First-principles data

Task: estimate the EAM (force field) result for Co4Ni2Al9 in R3.
Answer: highest zone-centre vibration of the computed cell 341.3 cm⁻¹ and energy of mixing from Co2Al3 and Ni2Al3 in the P-3m1 structure 0.432 meV/atom

Task: estimate the DFT-HSE06 result for neutral interstitial Ga in In3GaN4 in Cm (32-atom cell).
Answer: calculated widest gap near the Fermi level 0.494 eV and calculated gap between filled and empty levels 0.000 eV

Q: What does DFT-r2SCAN give for the neutral N vacancy (site 3 of 4) in V2W3CN4 in P3m1 (40-atom cell)?
A: The density of states within about 0.4 eV of the Fermi level is 0.249 states/eV per atom.

Task: estimate the DFT-HSE06 result for the (101) surface of RhAuIn4 in P4/mmm (14.8 Å film) (remark: doubtful).
Answer: density of states within about 0.2 eV of the Fermi level 0.393 states/eV per atom

Task: estimate the DFT-PBEsol result for Ti substituting for La in La2Sn2O7 in Fd-3m (1 in 8).
Answer: substitution energy 2.93 eV

Q: What does MS0 give for the (100) surface of BaZnAlSi2 in I-4m2 (8.9 Å film)?
A: The work function is 3.37 eV.

Q: What does DFT-PBEsol give for the neutral Ta vacancy (next to 4 Mo and 4 Ta) in Ta3Mo in Fm-3m (32-atom cell)?
A: The density of states within about 0.4 eV of the Fermi level is 1.007 states/eV per atom.

Task: estimate the DFT-HSE06 result for La2Mn2O3Se2 in I4/mmm (remark: not the ground state).
Answer: magnetic moment 1.11 μB per atom

Task: estimate the MVS result for the (001) surface of stishovite (SiO2) in P42/mnm (9.4 Å film).
Answer: ionization energy 7.09 eV
In the lab, SiO2 (amorphous) shows an ionisation energy of 9.4 eV.

Task: estimate the DFT-PBEsol result for the neutral Zr vacancy (11-fold site) in Zr6PtGe2 in P31m (27-atom cell, from the pure elements).
Answer: formation energy 3.39 eV

Task: estimate the DFT-PBEsol result for Co2Cu4AgAl in Pmm2.
Answer: volume 12.1 Å³ per atom

Q: What does DFT-PBEsol give for an Al substitutional on Si (site 10 of 10) in SnSi10C in Pm (1 in 40)?
A: The calculated gap between filled and empty levels is 0.000 eV.

Task: estimate the r²SCAN0 result for a Se substitutional on Te in Be2CuGaTe4 in I-42m (1 in 16).
Answer: calculated widest gap near the Fermi level 2.489 eV and calculated gap between filled and empty levels 2.489 eV

Q: What does SevenNet-l3i5 (machine-learned potential) give for Zr2NiGeSi in C2/m?
A: The elastic Debye temperature is 405.8 K.

Task: estimate the DFT-r2SCAN result for a Si substitutional on Ge in HfGeO4 in P-421m (1 in 4).
Answer: substitution energy -2.65 eV

Task: estimate the DFT-HSE06 result for CsMgH3 in R-3m.
Answer: calculated widest gap near the Fermi level 3.684 eV and calculated gap between filled and empty levels 3.684 eV

Task: estimate the AM05 result for the neutral F vacancy (next to 1 Cl and 5 Cs) in Cs2BrClF2 in I4mm (30-atom cell, from the pure elements) (remark: doubtful: it includes the strain energy of another functional's geometry).
Answer: formation energy 2.82 eV

Task: estimate the r²SCAN+SOC result for the neutral Ta vacancy (site 1 of 3) in Hf3Ta4NbC8 in P2/m (32-atom cell).
Answer: density of states within about 0.4 eV of the Fermi level 0.215 states/eV per atom

Task: estimate the DFT-r2SCAN result for Ta2Nb4As3P3 in P1.
Answer: density of states within about 0.4 eV of the Fermi level 0.211 states/eV per atom

Q: What does r²SCAN+rVV10 give for the (100) surface of Au4CuGa in Cmmm (8.3 Å film) (remark: doubtful)?
A: The work function is 4.89 eV.

Task: estimate the DFT-r2SCAN result for RhNi3Al4 in P4/mmm.
Answer: lattice constant a 2.901 Å and lattice constant c 11.54 Å

Task: estimate the PBEsol+SOC result for the (10-10) surface of TaWCo4 in P-3m1 (4.0 Å film).
Answer: magnetic moment 0.36 μB per atom

Q: What does r²SCAN+rVV10 give for an Al substitutional on Zn (next to 1 Ni, 7 Rh and 6 Zn) in Rh2NiZn3 in P-3m1 (1 in 18)?
A: The substitution energy is -1.62 eV.

Task: estimate the DFT (LDA) result for a freestanding sheet of Zr2TiTe6 in C2/m (1 layer).
Answer: formation energy -0.79 eV per atom

Task: estimate the DFT-r2SCAN result for YLu3S4Te2 in C2.
Answer: volume 28.8 Å³ per atom

Q: What does DFT-HSE06 give for a Sn substitutional on Nb (next to 1 C and 5 N) in Ti5Nb3C2N6 in Pm (1 in 6) (remark: doubtful: it includes the strain energy of another functional's geometry)?
A: The substitution energy is 5.79 eV.

Task: estimate the HSEsol result for MgCd7Si4 in P-43m.
Answer: calculated band gap 0.00 eV

Q: What does DFT-PBEsol give for a Sn substitutional on Bi in BaAgBiSe3 in P21/m (1 in 4) (remark: doubtful: the moment doesn't fit the electron count, so bands are partly filled on this k-mesh)?
A: The net spin moment of the cell is 0.627 μB and the largest spin moment on one atom is 0.113 μB.

Task: estimate the DFT-r2SCAN result for a Fe substitutional on Mo (site 1 of 3) in Mo2STe3 in P-6m2 (1 in 12) (remark: doubtful: it includes the strain energy of another functional's geometry).
Answer: substitution energy 2.42 eV

Task: estimate the DFT-PBEsol result for SrMg2Zn2In2 in R-3m.
Answer: density of states within about 0.2 eV of the Fermi level 0.306 states/eV per atom, shear modulus (Hill average) 31.86 GPa, Young's modulus (Hill average) 77.00 GPa, elastic constant C11 104.9 GPa, elastic constant C12 31.95 GPa and elastic constant C13 16.32 GPa

Q: What does DFT-HSE06 give for the (100) surface of WMo3C4 in Pmn21 (7.2 Å film) (remark: doubtful: it includes the strain energy of another functional's geometry)?
A: The surface energy is 3.88 J/m².

Q: What does DFT-PBEsol give for the (0001) surface of TaRh3 in P63/mmc (6.6 Å film)?
A: The work function is 5.10 eV.